First-principles data

With r2SCAN meta-GGA, we obtain for Sc2C (space group #164) a square root of the per-axis mean-square displacement (MSD) of Sc at 298 K of 0.076 Å and a square root of the per-axis mean-square displacement (MSD) of C at 298 K of 0.081 Å.
Calculations on olivine-type Mn2SiS4 with r2SCAN meta-GGA yield a square root of the per-axis mean-square displacement (MSD) of Mn at 298 K of 0.112 Å, a square root of the per-axis mean-square displacement (MSD) of Si at 298 K of 0.086 Å and a square root of the per-axis mean-square displacement (MSD) of S at 298 K of 0.094 Å.
Calculations on AgInSiS4 (space group #82) with r2SCAN meta-GGA yield a square root of the per-axis mean-square displacement (MSD) of Ag at 298 K of 0.165 Å, a square root of the per-axis mean-square displacement (MSD) of In at 298 K of 0.117 Å, a square root of the per-axis mean-square displacement (MSD) of Si at 298 K of 0.107 Å and a square root of the per-axis mean-square displacement (MSD) of S at 298 K of 0.125 Å.
Calculations on LuSF (space group R-3m) with r2SCAN meta-GGA yield a square root of the per-axis mean-square displacement (MSD) of Lu at 298 K of 0.080 Å, a square root of the per-axis mean-square displacement (MSD) of S at 298 K of 0.085 Å and a square root of the per-axis mean-square displacement (MSD) of F at 298 K of 0.105 Å.
Calculations on SrLaAgSe3 (space group #62) with r²SCAN+rVV10 yield a square root of the per-axis mean-square displacement (MSD) of Ag at 298 K of 0.123 Å, a square root of the per-axis mean-square displacement (MSD) of Sr at 298 K of 0.116 Å, a square root of the per-axis mean-square displacement (MSD) of La at 298 K of 0.094 Å and a square root of the per-axis mean-square displacement (MSD) of Se at 298 K of 0.102 Å.
With r²SCAN+U, we obtain for CrSnF4 (space group #15) a square root of the per-axis mean-square displacement (MSD) of Cr at 298 K of 0.106 Å, a square root of the per-axis mean-square displacement (MSD) of Sn at 298 K of 0.126 Å and a square root of the per-axis mean-square displacement (MSD) of F at 298 K of 0.138 Å.
With r2SCAN meta-GGA, we obtain for Y3Zn11 (space group Immm) a square root of the per-axis mean-square displacement (MSD) of Y at 298 K of 0.088 Å and a square root of the per-axis mean-square displacement (MSD) of Zn at 298 K of 0.101 Å.
Calculations on Mg(OH)F (space group Pnma) with r2SCAN meta-GGA yield a square root of the per-axis mean-square displacement (MSD) of Mg at 298 K of 0.079 Å, a square root of the per-axis mean-square displacement (MSD) of O at 298 K of 0.083 Å, a square root of the per-axis mean-square displacement (MSD) of H at 298 K of 0.162 Å and a square root of the per-axis mean-square displacement (MSD) of F at 298 K of 0.093 Å.
Calculations on Lu2GeO5 (space group P21/c) with r2SCAN meta-GGA yield a square root of the per-axis mean-square displacement (MSD) of Lu at 298 K of 0.066 Å, a square root of the per-axis mean-square displacement (MSD) of Ge at 298 K of 0.062 Å and a square root of the per-axis mean-square displacement (MSD) of O at 298 K of 0.083 Å.
With r2SCAN meta-GGA, we obtain for hexagonal Gd2O3 a square root of the per-axis mean-square displacement (MSD) of Gd at 298 K of 0.071 Å and a square root of the per-axis mean-square displacement (MSD) of O at 298 K of 0.089 Å.
With r²SCAN+U, we obtain for SrNiCoF6 (space group #163) a square root of the per-axis mean-square displacement (MSD) of Sr at 298 K of 0.095 Å, a square root of the per-axis mean-square displacement (MSD) of Ni at 298 K of 0.092 Å, a square root of the per-axis mean-square displacement (MSD) of Co at 298 K of 0.095 Å and a square root of the per-axis mean-square displacement (MSD) of F at 298 K of 0.126 Å.
With r²SCAN+U, we obtain for CrV2MoO6 (space group #146) a square root of the per-axis mean-square displacement (MSD) of Cr at 298 K of 0.056 Å, a square root of the per-axis mean-square displacement (MSD) of V at 298 K of 0.059 Å, a square root of the per-axis mean-square displacement (MSD) of Mo at 298 K of 0.055 Å and a square root of the per-axis mean-square displacement (MSD) of O at 298 K of 0.069 Å.
Calculations on AuAlCr4S8 (space group #216) with r2SCAN meta-GGA yield a square root of the per-axis mean-square displacement (MSD) of Au at 298 K of 0.115 Å, a square root of the per-axis mean-square displacement (MSD) of Al at 298 K of 0.080 Å, a square root of the per-axis mean-square displacement (MSD) of Cr at 298 K of 0.077 Å and a square root of the per-axis mean-square displacement (MSD) of S at 298 K of 0.080 Å.
With r2SCAN meta-GGA, we obtain for Zn2SnGeAs4 (space group #82) a square root of the per-axis mean-square displacement (MSD) of Zn at 298 K of 0.109 Å, a square root of the per-axis mean-square displacement (MSD) of Sn at 298 K of 0.094 Å, a square root of the per-axis mean-square displacement (MSD) of Ge at 298 K of 0.090 Å and a square root of the per-axis mean-square displacement (MSD) of As at 298 K of 0.092 Å.
Calculations on Li3SrMnN3 (space group #148) with r2SCAN meta-GGA yield a square root of the per-axis mean-square displacement (MSD) of Li at 298 K of 0.103 Å, a square root of the per-axis mean-square displacement (MSD) of Sr at 298 K of 0.081 Å, a square root of the per-axis mean-square displacement (MSD) of Mn at 298 K of 0.063 Å and a square root of the per-axis mean-square displacement (MSD) of N at 298 K of 0.081 Å.
With r2SCAN meta-GGA, we obtain for EuRu2Si2 (space group #139) a square root of the per-axis mean-square displacement (MSD) of Eu at 298 K of 0.078 Å, a square root of the per-axis mean-square displacement (MSD) of Ru at 298 K of 0.061 Å and a square root of the per-axis mean-square displacement (MSD) of Si at 298 K of 0.070 Å.